Computed values

compound, symmetry, functional, magnetic moment per atom [Bohr magnetons per atom]
NaCuTiO3, No. 12, r2SCAN meta-GGA, 0.00
Li4Cu2SbAsS8, No. 81, r2SCAN meta-GGA, 0.00
CuCo7(TeO4)(SO4)7, P1, r²SCAN+U, 0.00
In5Al7O18, No. 8, HSE06 hybrid DFT, 0.00